PBEsol run on Hg3Cd2S3Se2 [Imm2, no. 44] (remark: without LO-TO splitting) finished: top zone-centre optical mode = 264 cm-1
PET-OMat-S (machine-learned potential) run on GaFeGe [F-43m, no. 216] finished: atomic volume = 15.3 Å³/atom
r²SCAN run on Al2Y2Sc3N7 [R-3m, no. 166] finished: formation energy per atom = -1.76 eV/atom
optPBE-vdW run on AgZnPd4Ca4 [C2/m, no. 12] finished: mean density of states in a window of roughly ±0.4 eV centred on E_F = 0.386 states/eV per atom, energy of mixing ΔE_mix (reference states: Ca2Pd2Zn and Ca2Pd2Ag, both in space group Immm) = -4.812 meV atom⁻¹
HSE06 run on CrBa2SbO6 [Fm-3m, no. 225] finished: largest atomic spin magnetic moment = 2.621 μ_B
HSE06+D3(BJ) run on Sn3S5Se [P31m, no. 157], (0001) biaxial strain, ε = +1.5% finished: atomic volume = 22.6 Å³/atom
PET-MAD-S 1.6 (machine-learned potential) run on AgLuFr2I6 [Fm-3m, no. 225] finished: atomic volume = 43.6 Å³/atom
PET-OMat-S (machine-learned potential) run on RbNaSe [P4/nmm, no. 129] finished: atomic volume = 35.9 Å³/atom
AM05 run on ZnCdMg2O4 [I-42m, no. 121] finished: average electron effective mass = 0.23 m₀
PBEsol run on Zn3Hg2S2Te3 [R3m, no. 160], +4.5% shear deformation between [1-100] and [11-20] finished: strain-induced change in total energy = 3.265 meV atom⁻¹, τ_shear = 0.925 GPa
LDA+SOC run on Ag3Au [P-6m2, no. 187] finished: mean density of states in a window of roughly ±0.2 eV centred on E_F = 0.298 states/eV per atom, Fermi-surface average of v_F = 12.17 10⁵ m/s
rVV10 run on HfZrRu2Sb2 [P-4m2], +2.4% uniaxial strain along [110] finished: atomic volume = 21.9 Å³/atom